Simulation summary

HSE06 gives B substituting for Si at the Σ3 (111)[1-10] symmetric tilt grain boundary in diamond-cubic Si (charge -1e, solute coverage 1/1.16 nm⁻²) (remark: not checked against measurements; no finite-size charge correction) a solute segregation energy to the lowest-energy site from a substitutional site in bulk Si (negative if bound) of 0.01 eV.